DFT results

Task: estimate the DFT (r2SCAN) result for Ni2MnSi in #59.
Answer: bulk elastic modulus 187 GPa

Task: estimate the DFT (r2SCAN) result for GdWRu2 in #225.
Answer: bulk elastic modulus 195 GPa

Q: What does DFT (PBE) give for SrOs3Ir3As4 in P-6m2?
A: The bulk elastic modulus is 208 GPa.

Task: estimate the DFT (PBE) result for MgMoN2 in #194.
Answer: bulk elastic modulus 245 GPa